Computed values

CH3CO adsorbed on Rh(111) precovered with 6.0 CH3C per nm², 1.01 nm² cell by rev-vdW-DF2 (remark: this method missed its lab check on clean surfaces) → E_form (ref. CH4(g), H2O(g), H2(g)) 1.68 eV, ΔE_ads relative to the clean surface (positive = weaker adsorption) 0.25 eV
the reaction CH3C(C)CHC(C)CH3* → CH3C(C)CHC(C)CH2* + H* on Ru(0001) by RPBE//rev-vdW-DF2 → activation energy from the adsorbed reactant 1.23 eV
gaseous HfFCl3, name: trichlorofluorohafnium by ωB97X-D3(BJ) → Hf Hirshfeld charge 0.76 e, F Hirshfeld charge -0.24 e, Hirshfeld atomic charge of each Cl -0.17 e
α-aluminum(III) oxide, Se on the O site (Se(O)), neutral, 1e20 defects/cm³, averaged over directions by HSE06 (partly with r2SCAN force constants) + T-matrix and Boltzmann transport (remark: the same calculation in r2SCAN missed its lab check) → lattice contribution to the thermal conductivity at 200 K 42.8 W m-1 K-1, lattice contribution to the thermal conductivity at 400 K 20.1 W m-1 K-1, lattice contribution to the thermal conductivity at 600 K 13.9 W m-1 K-1
the gas-phase dissociative ionization e⁻ + NiCpF → NiCp⁺ + F + 2 e⁻ by r2SCAN-D4//ωB97X-D3(BJ) (remark: not checked against measurements) → 0 K thermochemical threshold energy 12.14 eV
clean Si(001)-2×1, strained by −1.5% in its plane, reaction PH3(g) → PH2* + H* (dissociative adsorption) at the two atoms of one dimer (bare Si and bare Si), 2.29 nm² cell by transition-state theory on RPBE//r2SCAN+rVV10 (remark: r2SCAN+rVV10 missed its lab check on barriers) → base-10 logarithm of the rate constant (s⁻¹) at 1000 °C, with the adsorbed state as the initial state 10.2
Al0.67Sc0.33N (wurtzite), B content 16.7% of cation sites, (0001) film at -3% biaxial strain, one quasi-random Al24Sc16B8N48 cell by r2SCAN+rVV10 → average Z*_Born(Al) for directions perpendicular to c 2.63 e, mean c-axis Born effective charge of Al 2.75 e, average Z*_Born(Sc) for directions perpendicular to c 3.22 e, mean c-axis Born effective charge of Sc 3.29 e, average Z*_Born(B) for directions perpendicular to c 2.54 e, mean c-axis Born effective charge of B 2.15 e
the gas-phase ion-pair formation e⁻ + ZnFI → ZnF⁺ + I⁻ + e⁻ by CCSD(T)//ωB97X-D3(BJ) (remark: not checked against measurements) → 0 K thermochemical threshold energy 9.67 eV
Al/Zr-terminated D023 Al3Zr(110) with a flat, clean surface, primitive surface cell by PBEsol + Boltzmann transport (remark: the same calculation in r2SCAN missed its lab check on pure metals) → 1 − p, with p the Fuchs specularity parameter (0 for specular reflection) 0.371, (ρ_film − ρ0)·t/2 for a thick film with two identical surfaces, averaged over current directions 18.79 μΩ cm nm, dρ/d(1/t) per surface in the thick-film limit, J ∥ [1-10] 14.42 μΩ cm nm, dρ/d(1/t) per surface in the thick-film limit, J ∥ [001] 23.27 μΩ cm nm, surface diffuseness 1 − p of the unrelaxed structure (0 = fully specular) 0.321, (ρ_film − ρ0)·t/2 for a thick film with two identical, totally diffuse surfaces 50.63 μΩ cm nm
clean C54 TiSi2(001) surface, surface Ti atom (bonded to 7 Si, and to N of the adsorbate; level with the adsorbate-free surface's top heavy atom) beside intact adsorbed NH2, coverage 0.64 per nm² by r2SCAN on r2SCAN+rVV10 geometries (remark: the thin slab distorts; the surface is metastable, as it has a lower form) → Bader atomic charge q(Ti) in the electronic ground state 1.30 e, Bader charge on Ti in the core-hole state, including the charge of the hole 0.90 e
Ru2P (Pnma), r2SCAN structure, axes b < a < c by LAK + Boltzmann transport with a constant mean free path (remark: not checked against measurements) → transverse orbital magnetoresistance Δρ/ρ at Bλ = 100 T nm (averaged over three axes) 2.9 %, transverse orbital magnetoresistance Δρ/ρ at Bλ = 1000 T nm (averaged over three axes) 71 %, orbital LMR at B × MFP = 100 T nm (mean of three axes) 1.4 %, orbital LMR at B × MFP = 1000 T nm (mean of three axes) 19 %
InMe3 adsorbed on fluorinated rutile SnO2(110), with 4.7 terminal F and 4.7 bridging F per nm², coverage 0.78 per nm², reacted: split into InC2H6 (on F) and CH3 (on F), 1 In-C bond opened by r2SCAN+rVV10 (remark: electrons probably enter the slab's conduction band, so it's sensitive to the cell and method) → dispersion component of the adsorption energy from the nonlocal correlation functional -0.37 eV
gaseous Be(NMe2)2 by PBE0-D3(BJ) → Be-L bond length (L bound through N) 1.507 Å, IAO partial charge of the central Be atom 1.57 e, Bader charge of the central Be atom 1.69 e
V_O near the interface of an amorphous Al2O3 layer on bixbyite In2O3(001), 2.5 Å into the bixbyite In2O3 from interface 2, total charge +1, reaction: H in the O vacancy → the vacancy + H on a nearby anion by HSE06 + transition-state theory with a kT/h prefactor (remark: one path at one site in one model; the products have a lower arrangement; not checked against measurements) → log10 kr (s⁻¹, ZPE-corrected, T = 125 °C) 5.6, log10 kr (s⁻¹, ZPE-corrected, T = 400 °C) 8.8
monoclinic ZrO2, space group P21/c, doped with calcium (3.12% of cation sites) and containing 1.56% compensating oxygen vacancies, clamped to the polar phase's (001) plane at +2% biaxial strain, in its own lowest orientation, one quasi-random Zr31CaO63 cell by DFT-LDA (remark: not checked against measurements) → shortest edge length of the pseudo-cubic unit cell 5.120 Å, median of the three pseudocubic lattice parameters 5.120 Å, longest pseudocubic lattice parameter 5.318 Å
amorphous HfO2 with 6.7 OH/nm², reaction O-H* + Hf(MeCp)2Me2 → O-Hf(MeCp)2Me* + CH4 (Hf(MeCp)2Me2 = dimethylbis(methylcyclopentadienyl)hafnium) at a full inhibitor layer of (dimethylamino)trimethylsilane (bound by SiMe3(NMe2) + H* → SiC3H9* + C2H7N; 2.5 per nm²), 1.19 nm² cell, gas at 10 Pa by transition-state theory on r2SCAN+rVV10 (remark: not checked against measurements; a surface atom is drawn up, over an unknown barrier; one patch of a glass that a learned potential made; with estimated vibrations) → activation energy from the local Arrhenius slope for gaseous product desorption at 250 °C 0.11 eV, log10(A_des / s⁻¹) for the gaseous product at 250 °C 12.9, base-10 logarithm of the product desorption rate constant in s⁻¹ at 250 °C 11.8
lone platinum (Pt) atom on free-standing pristine monolayer 1H-MoS2, lattice stretched 2% in both in-plane directions, where it lands by r2SCAN+rVV10 (remark: this method missed its lab check) → perpendicular distance from the mid-plane of the sheet 2.67 Å
non-crystalline InGaZnO4 formed by cooling at 270 kelvin per picosecond, O atom (bonded to 1 In, 1 Ga and 1 Zn; 2.67 Å from the defect) at an O vacancy (charge +2; the missing O was bonded to 2 In and 2 Zn; nearest metals In at 2.2 Å, In at 2.4 Å, Zn at 2.7 Å, Zn at 2.9 Å and Zn at 3.1 Å) by r²SCAN (remark: not checked against measurements; a learned potential made the glass; without the cell's charged background, about 0.2 eV higher per unit of positive charge; with the core hole its sign may differ) → O 1s BE shift (initial state only) vs. mean O BE of the defect-free film 0.14 eV, O 1s BE shift (initial state only, same atom, defective minus pristine) 0.42 eV
formation of Al(N(CH3)3)* and H* from AlH(N(CH3)3)* on the (0001) face of cobalt by harmonic transition-state theory on RPBE//rev-vdW-DF2 → log10 kb (s⁻¹ per site, unit coverages) at 300 °C 11.2
the gas-phase reaction IrO2 → Ir + O2 by rev-vdW-DF2//PBE0-D3(BJ) (remark: the same calculation in ωB97M-V missed its lab check on main-group barriers; the saddle lies below the separated products) → activation enthalpy at 298 K (one step) 447.2 kJ mol⁻¹
Li-Pd-In compound LiPdIn2 (Fm-3m) by RPBE (remark: not checked against measurements) → electron-phonon interaction constant lambda 0.410, electron–phonon transport coupling parameter 0.425, ω_log 8.61 meV
amorphous In-Zn-O with In:Zn = 2:1, Zn atom (neighbours O at 1.91, 1.91 and 1.93 Å; H at 1.66 Å; nearest metal In at 2.87 Å; 1.66 Å from the defect) at interstitial H (charge -1; as H on metal; nearest metals Zn at 1.7 Å, In at 2.0 Å, Zn at 2.7 Å, In at 2.8 Å and In at 3.2 Å) by HSE06 ΔSCF on r2SCAN geometries (remark: not checked against measurements; a learned potential made the glass; usually not the lowest form at this charge; without the cell's charged background, about 0.2 eV higher per unit of positive charge) → ΔBE(Zn 2p) relative to the Zn mean in the defect-free film -0.31 eV
monoclinic HfO2(001)/amorphous SiO2 stack, Hf atom (bonded to 6 O at 2.04 to 2.30 Å and 1 H at 2.07 Å; bonded to the added H; 1.4 Å into the monoclinic HfO2 from the interface) at an O vacancy with added 2 H (charge +2; 0.9 Å into the monoclinic HfO2 from the interface) in a stack by r2SCAN ΔSCF on HSE06 geometries (remark: atoms' shifts narrowly missed their lab check; one small model of the interface; the frozen core made Hf's shifts 21% too large in test molecules) → shift in the hafnium 4f binding energy from its average in the interior of the monoclinic HfO2 in the structure without the defect 1.44 eV
CH2CHCCH* dissociation to CH2CHCC* + H* at the (110) surface of molybdenum by harmonic transition-state theory on RPBE//rev-vdW-DF2 → log10 k_fwd (s⁻¹) at 200 °C 2.3, log10 k_fwd (s⁻¹) at 300 °C 4.2, log10 k_fwd (s⁻¹) at 400 °C 5.6, log10 kb (s⁻¹ per site, unit coverages) at 300 °C 3.6, common logarithm of the reaction probability per molecule striking the surface from the gas at 300 °C 0.0